Simulation summary

crystal; space group; theory; result
LaNiPuS4; P21/m; r2SCAN; "magnetisation 0.31 T; spin polarisation at Fermi level 80 %"
CsCaNpBr6; P-31c; r²SCAN+rVV10; magnetisation 0.13 T
Co3In2O8; C2/m, No. 12; r²SCAN+U; "magnetisation 0.086 T; spin polarisation at Fermi level -100 %"
AgCu3Cr8Se16; R3m, No. 160; r2SCAN; "magnetisation 0.43 T; spin polarisation at Fermi level 49 %"
LiRuF4; P21/c, No. 14; r2SCAN; magnetisation 0.17 T
Ta3W(PO4)6; R3, No. 146; r²SCAN+U; magnetisation 0.072 T
Sc2Ni2Rh4P; I4/mmm, No. 139; r2SCAN; "magnetisation 0.043 T; spin polarisation at Fermi level -55 %"
CaAgCl4; I41md, No. 109; r²SCAN+rVV10; magnetisation 0.074 T
K2TaF6; P42/mnm, No. 136; r2SCAN; magnetisation 0.067 T
Nb2Ru3Ga; P4/mmm, No. 123; r2SCAN; "magnetisation 0.025 T; spin polarisation at Fermi level 29 %"
CsNaReS4; P21/m, No. 11; r²SCAN+rVV10; "magnetisation 0.060 T; spin polarisation at Fermi level 98 %"
CuSeO4; C2221, No. 20; r2SCAN; magnetisation 0.14 T